Within r2SCAN+rVV10, Mo on Ge's site in Ge4Se3S [P-1] (an ordered alloy, on the 2i site with 1 S + 2 Se neighbours at a mean 2.53 Å) is found to have a Mo–Ge nearest-neighbour bond length for charge -2 of 2.48 Å and a displacement of Mo from the lattice site in charge state -2 of 0.86 Å.